## ferroelectric orthorhombic HfO₂, Si_{Hf} center, charge +1, spin 1/2, about C1 symmetry, nucleus: Si with 6 O at 1.78 to 1.87 Å, part of the defect, 1.78 Å from the atom with the most spin
PBEsol on HSE06 geometries results
remark: the electron may be partly the host's own
net spin on the atom (in its Voronoi cell): -0.009 electrons